DFT results

| compound | symmetry | system | functional | remark | result |
|---|---|---|---|---|---|
| LaYAl2 (110) | P4/mmm, tetragonal | 20.6 Å film | DFT-PBEsol | - | work function 3.07 eV |
| copper selenate | C2/c, monoclinic | Ta_Se center, 1 in 6 | DD-r²SCANH | doubtful: the k-mesh, or the interpolation on it, may be too coarse | calculated widest gap near the Fermi level 3.654 eV; calculated gap between filled and empty levels 0.000 eV |
| MoIr3 | P6_3/mmc, hexagonal | Zn_Ir center, 1 in 18 | SOGGA | - | density of states within about 0.4 eV of the Fermi level 0.652 states/eV per atom |
| CaGa2Sn | Pnma | - | DFT-HSE06 | - | calculated band gap 0.00 eV |
| strontium trisulfide (100) | Aea2, orthorhombic | 16.9 Å film | rSCAN | - | ionization energy 4.66 eV |
| BaPd2Sn2 | P4/nmm | (100) surface, 9.5 Å film | DFT-r2SCAN | - | surface energy 0.78 J/m2 |
| La2NiGa6 (110) | Fm-3m, cubic | 12.5 Å film | DFT (LDA) | - | work function 4.10 eV |
| CaLa2Cu2Al7 | C2/m, monoclinic | neutral Cu_La center, 36-atom cell | r²SCAN+rVV10 | - | density of states within about 0.4 eV of the Fermi level 0.392 states/eV per atom |
| V5W4Ru | - | (101)-cut slab, about 9 Å thick ({510} on the underlying cubic axes), with Cr for the outermost V | DFT-PBEsol | - | work function 4.13 eV |
| FeCo5Ga6 | Immm, orthorhombic | - | DFT-HSE06 | doubtful: it includes the strain energy of another functional's geometry | formation energy 0.00 eV/atom |
| AuZn5 | P21/m | (010) surface, 12.0 Å film | DFT-r2SCAN | doubtful | density of states within about 0.2 eV of the Fermi level 0.255 states/eV per atom |
| Ti5AlPb2 | I4/mcm, tetragonal | - | DFT-HSE06 | - | density of states within about 0.4 eV of the Fermi level 0.722 states/eV per atom |
| ScGeBiTe4 | R3m | sheet, 1 layer | HSE03 | - | calculated band gap 1.18 eV |
| magnesium selenate (100) | I-4, tetragonal | 8.1 Å film | DFT-HSE06 | - | calculated band gap 5.88 eV |
| La4Pd4Zn3Sn | Pm | - | DFT-r2SCAN | - | calculated band gap 0.00 eV |
| Sn3S4Se2 | R3, rhombohedral | two-dimensional (2D) nanosheet, 3 layers | MS-PBEl | - | hole mass (harmonic mean over directions) 0.548 m_e |
| Ti2Fe3Pt4 (001) | C2/m, monoclinic | 15.3 Å film | DFT-PBEsol | - | work function 4.41 eV |
| chalcopyrite cadmium germanium phosphide | - | Zn_Ge center, 1 in 8 | DFT-r2SCAN | - | substitution energy 1.18 eV |
| Cs2MoOF5 | I4mm, tetragonal | - | DFT (LDA) | - | largest spin moment on one atom 0.817 μB |
| Ba2SrMg | P4/mmm, tetragonal | - | SevenNet-0 (machine-learned potential) | - | formation energy -0.07 eV/atom |
| SiO2 | P1 | neutral C interstitial, 24-atom cell, O-rich | DFT-HSE06 | doubtful: it includes the strain energy of another functional's geometry | formation energy 4.23 eV |
| Ba2HgSbBi (100) | Cmc2_1, orthorhombic | 9.8 Å film | SG4 | doubtful: it includes the strain energy of another functional's geometry | surface energy 0.56 J/m2 |
| BaAuBiSe3 (010) | P2_1/m, monoclinic | 6.4 Å film | WC | doubtful: the cells may differ in a second way, such as a distortion that only some of them made, so their differences needn't come from the stated change | ionization energy 4.19 eV |
| GaAl3P2As2 | P3m1, trigonal | neutral V_Al center (next to 1 As and 3 P), 32-atom cell | DFT-HSE06 | - | calculated widest gap near the Fermi level 1.623 eV; calculated gap between filled and empty levels 0.000 eV |